{"formula": "rubidium oxide", "sg": "No. 166", "xc": "r2SCAN", "remark": "doubtful: it includes the strain energy of another functional's geometry", "relative energy vs. the Fm-3m polymorph [meV atom⁻¹]": 40.65}